Simulation summary

VTi2S4Se2, ultrathin sheet, lattice fixed to that of Hf2VS4Se2 by PBE -> average DOS within approximately ±0.2 eV of the Fermi level 0.516 states/eV per atom, spin polarisation of the electronic states near the Fermi level 88.81 %, maximum local spin moment 1.118 Bohr magnetons
monoclinic WTaCSi (C2/m, No. 12), ε_biax = -1.2% in the (001) plane by PBEsol -> average DOS within approximately ±0.2 eV of the Fermi level 0.390 states/eV per atom, energy relative to the unstrained structure 6.169 meV per atom, average in-plane normal stress (+ tensile, − compressive) -6.454 GPa